Crystal  Case  Functional  Remark  Result
Hf0.5Zr0.5O2:(Sr,W) in the polar Pca2₁ phase, on 3.12% and 3.12% of cation sites respectively  stress-free cell, one SQS of composition Hf15Zr15SrWO64, uniform +P to -P reversal, polar ↔ spacer layers  PBEsol  not checked against measurements  polarization reversal barrier 46.7 meV per formula unit; energy offset of the reversed-polarization state from the starting state, without dopant migration 0.5 meV per formula unit; half of the polarisation reversal 2P_s along the c-axis 53.0 μC cm⁻²
vacancy-compensated Sc-doped Pca2₁ HfO2, Sc on 6.25% of cation sites and vacancies on 1.56% of O sites  (111) film, +2% biaxial strain, one Hf30Sc2O63 SQS, lowest-barrier unconstrained switching path found, 32 f.u.  r²SCAN+rVV10  not checked against measurements; the path passes a structure below both polar states  polarization reversal barrier 26.2 meV per formula unit
polar orthorhombic (Pca21) ZrO2 with Ce on 12.5% of the cation sites  (001) film at +2% biaxial strain, one quasi-random Zr28Ce4O64 cell, uniform polarization reversal with the polar and spacer layers swapping roles  r²SCAN+rVV10  not checked against measurements; the path passes a structure below both polar states  polarization reversal barrier 16.1 meV per formula unit
Y-substituted wurtzite AlN (8.33% of all cation sites) with neighboring c-plane cation layers filled one by one  Al44Y4N48 cell at zero stress, uniform ferroelectric switching through the h-BN-like structure  r²SCAN+rVV10  not checked against measurements  polarization reversal barrier 225.3 meV per formula unit; energy offset of the reversed-polarization state from the starting state, without dopant migration 0.0 meV per formula unit
HfO2 in the polar orthorhombic Pca2_1 structure with Mg replacing 3.12% of the cations and O vacancies on 1.56% (compensating) and 1.56% (uncompensated) of the O sites  zero stress, one Hf31MgO62 SQS supercell, coherent switching, oxygen moving across the cation planes, Pbcm pathway  r2SCAN  not checked against measurements  polarization reversal barrier 171.4 meV per formula unit; energy offset of the reversed-polarization state from the starting state, without dopant migration 10.0 meV per formula unit; half of the polarisation reversal 2P_s along the c-axis 68.0 μC cm⁻²
HfO2:(Al,P) in the polar Pca2₁ phase, on 3.12% and 3.12% of cation sites respectively  no applied stress, one quasirandom Hf30AlPO64 supercell, single-domain homogeneous reversal by way of the T phase (P4_2/nmc)  PBEsol  not checked against measurements; a more distorted form of the stress-free polar phase is lower; the tetragonal structure is distorted  polarization reversal barrier 46.5 meV per formula unit; energy offset of the reversed-polarization state from the starting state, without dopant migration -8.0 meV per formula unit; half of the polarisation reversal 2P_s along the c-axis 45.3 μC cm⁻²
HfO2:(Ba,W) in the polar Pca2₁ phase, on 6.25% and 6.25% of cation sites respectively  zero stress, one Hf28Ba2W2O64 SQS supercell, coherent switching, oxygen moving across the cation planes, Pbcm pathway  PBEsol  not checked against measurements  polarization reversal barrier 125.8 meV per formula unit; energy offset of the reversed-polarization state from the starting state, without dopant migration 2.0 meV per formula unit; half of the polarisation reversal 2P_s along the c-axis 73.8 μC cm⁻²
vacancy-compensated Al-doped Pca2₁ HfO2, Al on 12.5% of cation sites and vacancies on 3.12% of O sites  (001) thin film, in-plane biaxial strain -2%, one Hf28Al4O62 quasirandom supercell, homogeneous ferroelectric switching along the Pbcm path in which O²⁻ penetrates the cation planes  HSE06 on r²SCAN+rVV10 geometries  not checked against measurements; a more distorted form of the stress-free polar phase is lower  polarization reversal barrier 188.1 meV per formula unit
polar orthorhombic (Pca21) HfO2 with Y on 6.25% of the cation sites and compensating vacancies on 1.56% of the O sites  (111) film at +1% biaxial strain, one quasi-random Hf30Y2O63 cell, uniform polarization reversal with the polar and spacer layers swapping roles  r2SCAN  not checked against measurements; another path to the same state is lower  polarization reversal barrier 65.5 meV per formula unit
wurtzite AlN co-doped with Be (16.7% of cation sites) and Si (16.7% of cation sites)  cell relaxed to zero stress, single Al32Be8Si8N48 SQS, lowest-energy polarization inversion path found with no imposed uniformity, 48 f.u.  r²SCAN+rVV10  not checked against measurements  polarization reversal barrier 79.6 meV per formula unit
polar orthorhombic (Pca21) Hf0.25Zr0.75O2 with Si on 6.25% of the cation sites  cell relaxed to zero stress, single Zr23Hf7Si2O64 SQS, lowest-energy polarization inversion path found with no imposed uniformity, 32 f.u.  HSE06 on r²SCAN+rVV10 geometries  not checked against measurements; a more distorted form of the stress-free polar phase is lower; the path passes a structure below both polar states  polarization reversal barrier 1.3 meV per formula unit
polar orthorhombic (Pca21) Hf0.5Zr0.5O2 with Ce on 12.5% of the cation sites  (001) thin film, in-plane biaxial strain 0%, one Hf14Zr14Ce4O64 quasirandom supercell, homogeneous ferroelectric switching along the Pbcm path in which O²⁻ penetrates the cation planes  LDA  not checked against measurements  polarization reversal barrier 149.2 meV per formula unit; energy offset of the reversed-polarization state from the starting state, without dopant migration 0.1 meV per formula unit; half of the polarisation reversal 2P_s along the c-axis 71.8 μC cm⁻²
HfO2:(Sc,P) in the polar Pca2₁ phase, on 3.12% and 3.12% of cation sites respectively  no applied stress, one quasirandom Hf30ScPO64 supercell, single-domain homogeneous reversal by way of the T phase (P4_2/nmc)  HSE06 on r²SCAN+rVV10 geometries  not checked against measurements; the tetragonal structure is distorted  polarization reversal barrier 53.3 meV per formula unit
wurtzite ZnO co-doped with Li (8.33% of cation sites) and Al (8.33% of cation sites)  cell relaxed to zero stress, single Zn40Li4Al4O48 SQS, all units switched together via the layered hexagonal phase  r2SCAN  not checked against measurements  polarization reversal barrier 78.3 meV per formula unit; energy offset of the reversed-polarization state from the starting state, without dopant migration -0.1 meV per formula unit; half of the polarisation reversal 2P_s along the c-axis 84.7 μC cm⁻²
wurtzite GaN co-doped with Li (4.17% of cation sites) and P (4.17% of cation sites)  cell relaxed to zero stress, single Ga44Li2P2N48 SQS, all units switched together via the layered hexagonal phase  r2SCAN  not checked against measurements  polarization reversal barrier 461.6 meV per formula unit; energy offset of the reversed-polarization state from the starting state, without dopant migration 2.4 meV per formula unit; half of the polarisation reversal 2P_s along the c-axis 134.8 μC cm⁻²
wurtzite Zn0.67Mg0.33O with In on 4.17% of the cation sites and compensating vacancies on 2.08% of the cation sites  stress-free, one quasi-random Zn29Mg16In2O48 cell, uniform polarization reversal through the layered hexagonal structure  r2SCAN  not checked against measurements  polarization reversal barrier 35.9 meV per formula unit; energy offset of the reversed-polarization state from the starting state, without dopant migration -0.1 meV per formula unit; half of the polarisation reversal 2P_s along the c-axis 75.5 μC cm⁻²
vacancy-compensated Be-doped Pca2₁ HfO2, Be on 3.12% of cation sites and vacancies on 1.56% of O sites  (111)-oriented film at +2% epitaxial strain, biaxial, one Hf31BeO63 special quasirandom structure, uniform switching in which polar layers become spacers and vice versa  r2SCAN  not checked against measurements; another path to the same state is lower  polarization reversal barrier 45.5 meV per formula unit
wurtzite ZnO with Li on 25% of the cation sites and In on 25% of the cation sites  stress-free, one quasi-random Zn24Li12In12O48 cell, lowest unconstrained path found for polarization reversal in 48 formula units  PBEsol  not checked against measurements  polarization reversal barrier 26.2 meV per formula unit
wurtzite GaN co-doped with Mg (37.5% of cation sites) and W (12.5% of cation sites)  cell relaxed to zero stress, single Ga24Mg18W6N48 SQS, all units switched together via the layered hexagonal phase  HSE06 on r²SCAN+rVV10 geometries  not checked against measurements; an electronic state is unsure  polarization reversal barrier 129.5 meV per formula unit
polar orthorhombic (Pca21) Hf0.25Zr0.75O2 with Ti on 3.12% of the cation sites  stress-free, one quasi-random Zr24Hf7TiO64 cell, uniform polarization reversal through the tetragonal structure  LDA  not checked against measurements  polarization reversal barrier 44.4 meV per formula unit; energy offset of the reversed-polarization state from the starting state, without dopant migration 0.3 meV per formula unit; half of the polarisation reversal 2P_s along the c-axis 56.7 μC cm⁻²
Hf0.5Zr0.5O2 in the polar orthorhombic Pca2_1 structure doped with Si at 6.25% of cation sites and containing uncompensated O vacancies at 1.56% of O sites  no applied stress, one quasirandom Hf15Zr15Si2O63 supercell, single-domain homogeneous reversal by way of the T phase (P4_2/nmc)  PBEsol  not checked against measurements; the tetragonal structure is distorted  polarization reversal barrier 53.1 meV per formula unit; energy offset of the reversed-polarization state from the starting state, without dopant migration 36.3 meV per formula unit; half of the polarisation reversal 2P_s along the c-axis 45.0 μC cm⁻²
polar orthorhombic (Pca21) Hf0.25Zr0.75O2 with Mg on 3.12% of the cation sites and compensating vacancies on 1.56% of the O sites  stress-free, one quasi-random Zr24Hf7MgO63 cell, uniform polarization reversal with the polar and spacer layers swapping roles  HSE06 on r²SCAN+rVV10 geometries  not checked against measurements  polarization reversal barrier 45.7 meV per formula unit
cation–anion codoped Pca2₁ ZrO2 (Al on 6.25% of cation sites, Cl on 3.12% of anion sites)  zero stress, one Zr30Al2O62Cl2 SQS supercell, coherent switching, oxygen moving across the cation planes, Pbcm pathway  LDA  not checked against measurements  polarization reversal barrier 114.4 meV per formula unit; energy offset of the reversed-polarization state from the starting state, without dopant migration 0.3 meV per formula unit; half of the polarisation reversal 2P_s along the c-axis 71.7 μC cm⁻²
ZrO2:(Al,V) in the polar Pca2₁ phase, on 3.12% and 3.12% of cation sites respectively  zero stress, one Zr30AlVO64 SQS supercell, coherent switching, oxygen moving across the cation planes, Pbcm pathway  HSE06 on r²SCAN+rVV10 geometries  not checked against measurements  polarization reversal barrier 163.0 meV per formula unit